Q: What does transition-state theory on r2SCAN+rVV10 give for the reaction [C6H5N]H* + Ru(EtCp)2 → [C6H5N]Ru(EtCp)* + EtCpH (Ru(EtCp)2 = bis(ethylcyclopentadienyl)ruthenium) at a full inhibitor layer of aniline (bound by aniline → C6H6N* + H*; 2.7 per nm²) on bare amorphous Al2O3 substrate (1.11 nm² slab cell, gas phase at 10 Pa) (remark: not checked against measurements; an unconfirmed saddle; one patch of a glass that a learned potential made; with estimated vibrations)?
A: The E_a(from adsorbed state, 250 °C) in the Arrhenius rate law is 3.86 eV, the log₁₀ of the Arrhenius prefactor for the surface reaction starting from the adsorbed state, in s⁻¹, at 250 °C is 13.7, the common logarithm of the forward reaction rate coefficient (per second, from the adsorbed state) at 250 °C is -23.5, the log10 of the reverse rate constant in s⁻¹ at 250 °C is -0.5 and the log10 γ (γ = reaction probability per collision) at 250 °C is -30.2.

Q: What does r2SCAN+rVV10 give for the reaction O-H* + ZrCl4 → O-ZrCl3* + HCl at a full inhibitor layer of (dimethylamino)trimethylsilane (bound by SiMe3(NMe2) + H* → SiC3H9* + C2H7N; 2.5 per nm²) on a-HfO2 (6.7 OH/nm²) (slab cell with a surface area of 1.19 nm²) (remark: not checked against measurements; one patch of a glass that a learned potential made)?
A: The saddle-point energy relative to the isolated reactants is -0.31 eV, the ΔE‡ (from the adsorbed state) is 0.92 eV, the E_TS(inhibited) − E_TS(uninhibited), each at its best site is 1.37 eV, the ΔE_rxn (separated reactants → adsorbed products) is -0.57 eV and the reaction energy from the separated reactants to the separated products is -0.32 eV.

Q: What does transition-state theory on optB88-vdW//r2SCAN+rVV10 give for the reaction [C2H3O2]* + MoCl5 → Cl* + [C2H3O2]MoCl4* at a full inhibitor layer of acetic acid (bound by AcOH + OH* → C2H3O2* + H2O; 5.7 per nm²) on native oxide of Co metal (wurtzite CoO(0001) model, 5.7 bridging OH groups per nm²) (1.40 nm² slab cell, gas phase at 10 Pa) (remark: not checked against measurements; from a constrained structure, not a true saddle; its electronic state is in doubt; other bonds change too; the top may be a constrained point on the way into the layer; this method nearly closes the oxide's gap; with estimated vibrations)?
A: The log10 of the reverse rate constant in s⁻¹ at 400 °C is 5.9.

Task: estimate the transition-state theory on optB88-vdW//r2SCAN+rVV10 result for the reaction Mo(CO)6 → Mo(CO)5* + CO* at a full inhibitor layer of 1-octanethiol (bound by OctSH → C8H17S* + ½ H2; 6.1 per nm²) on bare W(110) surface (1.48 nm² slab cell, gas phase at 10 Pa) (remark: not checked against measurements; from a constrained structure, not a true saddle; the inhibitors move aside, over an unknown barrier; the top may be a constrained point on the way into the layer; with estimated vibrations).
Answer: common logarithm of the forward reaction rate coefficient (per second, from the adsorbed state) at 250 °C -45.9

Q: What does RPBE//r2SCAN+rVV10 give for the reaction C6H9* + H2 → hexyne + H* at a full inhibitor layer of 3-hexyne (bound by hexyne → C6H9* + ½ H2; 3.4 per nm²) on bare Co(0001) (1.47 nm² cell) (remark: r2SCAN+rVV10 missed its lab check on layers' densities and losses)?
A: The ΔE_rxn (separated reactants → adsorbed products) is -0.57 eV, the reaction energy from the separated reactants to the separated products is -1.45 eV, the ΔE_rxn (separated reactants → separated products, surface annealed) is -1.53 eV and the ΔE_des (gaseous product) is -0.88 eV.

Task: estimate the transition-state theory on r2SCAN+rVV10 result for tetrakis(dimethylamido)hafnium adsorbed on a full inhibitor layer of aniline (bound by aniline → C6H6N* + H*; 3.6 per nm²), less one molecule per cell, on clean (111) face of CoSi2 exposing a Si-Co-Si triple layer (1.10 nm² slab cell, gas phase at 10 Pa) (remark: not checked against measurements; with estimated vibrations).
Answer: log10 θ_eq of the intact molecule at 250 °C, neglecting reactions -6.8

Q: What does transition-state theory on optB88-vdW//r2SCAN+rVV10 give for the reaction HfCp2Cl2 → C10H9Cl2Hf* + H* (by C-H scission, with the H going to the surface's N; HfCp2Cl2 = dichlorobis(cyclopentadienyl)hafnium) on bare TaN(100), cubic phase, distorted (1.54 nm² slab cell, gas phase at 10 Pa) (remark: r2SCAN+rVV10 missed its lab check on sticking probabilities; a structure isn't fully relaxed; its electronic state is in doubt; the ideal slab's distortion is peculiar to this cell; the product can fall back, so it assumes a further step that takes 1 s; with estimated vibrations)?
A: The log₁₀ of the net reaction rate per surface site (s⁻¹) at 150 °C, side reactions ignored is -3.5, the log₁₀ of the net reaction rate per surface site (s⁻¹) at 250 °C, side reactions ignored is -2.8, the log₁₀ of the net reaction rate per surface site (s⁻¹) at 350 °C, side reactions ignored is -2.4 and the log₁₀ of the net reaction rate per surface site (s⁻¹) at 450 °C, side reactions ignored is -2.0.

Task: estimate the optB88-vdW//r2SCAN+rVV10 result for the reaction Ru(tmm)(CO)3 → Ru(tmm)(CO)2* + CO* (Ru(tmm)(CO)3 = tricarbonyl(trimethylenemethane)ruthenium) on bare Cu(111) surface (slab cell with a surface area of 0.88 nm²) (remark: not checked against measurements).
Answer: ΔE_rxn (separated reactants → adsorbed products) -1.12 eV

Q: What does transition-state theory on rev-vdW-DF2//r2SCAN+rVV10 give for the reaction [C5H7O2]* + Mo(MeCp)(CO)2(NO) → [C5H7O2]Mo(MeCp)(CO)(NO)* + CO (Mo(MeCp)(CO)2(NO) = dicarbonyl(methylcyclopentadienyl)(nitrosyl)molybdenum) at a full inhibitor layer of acetylacetone (enol) (bound by Hacac → C5H7O2* + ½ H2; 3.4 per nm²), less one molecule per cell, on bare TiN(100) surface (1.78 nm² slab cell, gas phase at 10 Pa) (remark: not checked against measurements; an unconfirmed saddle; other bonds change too; with estimated vibrations)?
A: The log₁₀ of the net reaction rate per surface site (s⁻¹) at 150 °C, side reactions ignored is -23.7.

Q: What does transition-state theory on HSE06-D3(BJ)//r2SCAN+rVV10 give for the reaction O-H* + Hf(NMe2)4 → O-Hf(NMe2)3* + HNMe2 (Hf(NMe2)4 = tetrakis(dimethylamido)hafnium) at a full inhibitor layer of (dimethylamino)trimethylsilane (bound by SiMe3(NMe2) + H* → SiC3H9* + C2H7N; 2.3 per nm²) on hydroxylated rutile SnO2(110) with terminal and bridging OH at 4.7 and 4.7 per nm² respectively (1.29 nm² slab cell, gas phase at 10 Pa) (remark: not checked against measurements; from a constrained structure, not a true saddle; may be too low, as electrons probably enter the slab's coarsely sampled conduction band; sensitive to the slab's thickness; with estimated vibrations)?
A: The common logarithm of the forward reaction rate coefficient (per second, from the adsorbed state) at 250 °C is -13.8.

Q: What does rev-vdW-DF2//r2SCAN+rVV10 give for the reaction [C6H6N]* + HfCp2Me2 → Me* + [C6H6N]Hf(C5H5)2Me* (HfCp2Me2 = bis(cyclopentadienyl)dimethylhafnium) at a full inhibitor layer of aniline (bound by aniline → C6H6N* + ½ H2; 1.9 per nm²) on bare Ru(0001) surface (slab cell with a surface area of 1.57 nm²) (remark: not checked against measurements)?
A: The ΔE_rxn (separated reactants → adsorbed products) is -1.30 eV.

Task: estimate the rev-vdW-DF2//r2SCAN+rVV10 result for the reaction WF5* + H2 → WHF4* + HF on disordered RuO2 layer on Ru(0001), with 3.8 OH per nm² (a model of ruthenium's native oxide), carrying the product of WF6 → WF5* + F* (with further changes of bonds) (slab cell with a surface area of 1.57 nm²) (remark: not checked against measurements; its electronic state is in doubt; one patch of a glass that a learned potential made; the precursor's own reaction is doubtful).
Answer: ΔE‡ (from the adsorbed state) 1.51 eV, saddle-point energy relative to the isolated reactants 1.44 eV, ΔE_rxn (separated reactants → adsorbed products) 1.15 eV, reaction energy from the separated reactants to the separated products 1.42 eV and ΔE_des (gaseous product) 0.27 eV

Q: What does r2SCAN+rVV10 give for the reaction O-H* + Co(iPr-amd)2 → O-Co(iPr-amd)* + HiPr-amd (Co(iPr-amd)2 = bis(N,N'-diisopropylacetamidinato)cobalt) at a full inhibitor layer of (dimethylamino)trimethylsilane (bound by SiMe3(NMe2) + H* → SiC3H9* + C2H7N; 2.8 per nm²) on a-SiO2 (4.1 OH/nm²) (slab cell with a surface area of 1.45 nm²) (remark: not checked against measurements; one patch of a glass that a learned potential made; the slab has a lower form)?
A: The reaction energy from the separated reactants to the separated products is 0.78 eV.

Task: estimate the transition-state theory on HSE06-D3(BJ)//r2SCAN+rVV10 result for the reaction [C4H8O]H* + MoCl5 → [C4H8O]MoCl4* + HCl at a full inhibitor layer of butanal (bound by butanal + H* → C4H9O*; 3.0 per nm²), less one molecule per cell, on hydroxylated monoclinic ZrO2(-111) facet bearing 4.5 bridging OH groups per square nanometer (1.33 nm² slab cell, gas phase at 10 Pa) (remark: not checked against measurements; other bonds change too; with estimated vibrations).
Answer: common logarithm of the forward reaction rate coefficient (per second, from the adsorbed state) at 400 °C 8.5

Task: estimate the transition-state theory on optB88-vdW//r2SCAN+rVV10 result for tricarbonyl(trimethylenemethane)ruthenium adsorbed on Si(110), with one H on each top Si atom (1.25 nm² cell) (remark: not checked against measurements).
Answer: log10 k_des (k_des in s⁻¹) for desorption of the intact molecule at 150 °C 12.1 and log10 k_des (k_des in s⁻¹) for desorption of the intact molecule at 250 °C 13.0

Q: What does rev-vdW-DF2//r2SCAN+rVV10 give for the reaction [C6H6N]* + Ru(EtCp)2 → EtCp* + [C6H6N]Ru(EtCp) (Ru(EtCp)2 = bis(ethylcyclopentadienyl)ruthenium) at a full inhibitor layer of aniline (bound by aniline → C6H6N* + ½ H2; 4.3 per nm²), less one molecule per cell, on bare NiAl(110) surface (slab cell with a surface area of 0.92 nm²) (remark: not checked against measurements; a higher saddle may lie on the way; a lower path may exist; from a constrained structure, not a true saddle)?
A: The saddle-point energy relative to the isolated reactants is 3.30 eV.

Task: estimate the transition-state theory on r2SCAN+rVV10 result for AlCl3 adsorbed on a full inhibitor layer of butanethiol (bound by BuSH → C4H9S* + ½ H2; 5.9 per nm²) on bare Mo(110) surface (slab cell with a surface area of 1.54 nm²) (remark: not checked against measurements; with estimated vibrations).
Answer: molecular desorption activation energy from the local Arrhenius slope at 250 °C 0.41 eV, log10 of the prefactor of molecular desorption in s⁻¹ at 250 °C 16.1, log10 k_des (k_des in s⁻¹) for desorption of the intact molecule at 150 °C 11.2, log10 k_des (k_des in s⁻¹) for desorption of the intact molecule at 250 °C 12.1 and log10 k_des (k_des in s⁻¹) for desorption of the intact molecule at 350 °C 12.7

Task: estimate the transition-state theory on optB88-vdW//r2SCAN+rVV10 result for the reaction Ru(cymene)(C6H7)* + H2 → Ru(C6H7)(H2)* + cymene (with the co-reactant's H-H bond parted) on Cu2O(100) with 5.6 bridging OH per nm² (a model of copper's native oxide), carrying the product of Ru(cymene)(chd) → C16H21Ru* + H* (by C-H scission, and then H2O leaves to the gas, taking the surface's OH with it) (1.43 nm² slab cell, gas phase at 10 Pa) (remark: not checked against measurements; a lower path may exist; crowded by its periodic images; from a constrained structure, not a true saddle; the precursor's own reaction is doubtful; with estimated vibrations).
Answer: E_a(from adsorbed state, 250 °C) in the Arrhenius rate law 1.54 eV and common logarithm of the forward reaction rate coefficient (per second, from the adsorbed state) at 250 °C -2.4

Task: estimate the transition-state theory on rev-vdW-DF2//r2SCAN+rVV10 result for Si3H8 adsorbed on p(2×2) asymmetric-dimer structure of clean Ge(100) (slab cell with a surface area of 1.28 nm²) (remark: this method missed its lab check on desorption).
Answer: log10 k_des (k_des in s⁻¹) for desorption of the intact molecule at 150 °C 12.0

Task: estimate the HSE06-D3(BJ)//r2SCAN+rVV10 result for the reaction Ru(CO)3(dmbd·H)* + H2 → RuH(CO)3* + dmbd·H2 on amorphous WO3 with 4.1 OH per nm² (a model of tungsten's native oxide), carrying the product of O-H* + Ru(dmbd)(CO)3 → O-Ru(CO)3(dmbd·H)* (slab cell with a surface area of 1.46 nm²) (remark: not checked against measurements; one patch of a glass that a learned potential made; the gaseous product is hardly bound there).
Answer: ΔE_rxn (separated reactants → adsorbed products) 0.08 eV

Task: estimate the HSE06-D3(BJ)//r2SCAN+rVV10 result for the reaction O-H* + Hf(NMe2)4 → O-Hf(NMe2)3* + HNMe2 (with further changes of bonds; Hf(NMe2)4 = tetrakis(dimethylamido)hafnium) on GaN(0001) with 3/4 ML OH and 1/4 ML H2O on the top-layer Ga atoms (slab cell with a surface area of 1.05 nm²) (remark: not checked against measurements; other bonds change too; the gaseous product is hardly bound there; the polar slab has an unscreened field; the slab has a lower form).
Answer: ΔE_rxn (separated reactants → adsorbed products) -2.35 eV

Q: What does optB88-vdW//r2SCAN+rVV10 give for the reaction Ru(EtCp)2 → Ru(EtCp)* + EtCp* (Ru(EtCp)2 = bis(ethylcyclopentadienyl)ruthenium) at a full inhibitor layer of (dimethylamino)trimethylsilane (bound by SiMe3(NMe2) → SiC5H14N* + ½ H2; 1.9 per nm²) on bare Ir(111) surface (slab cell with a surface area of 1.59 nm²) (remark: not checked against measurements; a higher saddle may lie on the way; the inhibitors move aside, over an unknown barrier; the top may be a constrained point on the way into the layer)?
A: The saddle-point energy relative to the isolated reactants is 1.78 eV and the E_TS(inhibited) − E_TS(uninhibited), each at its best site is 3.72 eV.